Within r2SCAN, Al4 Cd1 P4 Te1 (R3m) (remark: without LO-TO splitting) is found to have a highest-frequency Γ mode without LO–TO splitting of 453 cm^-1.
Al2 Ru3 Sn1 (P-3m1) was studied in HSE06, where its average volume per atom equals 14 A^3/atom.
As4 Ga2 In3 P1 (Imm2) was studied in r2SCAN, where its a-axis lattice constant equals 4.150 Å, its unit-cell parameter b equals 4.159 Å, its unit-cell edge length c equals 29.62 Å, its density equals 5.292 g/cm^3 and its average nearest-neighbor distance ⟨dNN⟩ equals 2.533 Å.
B2 Mn2 Rh1 (Cmmm) was studied in r2SCAN, where its formation energy equals -0.4 eV atom⁻¹.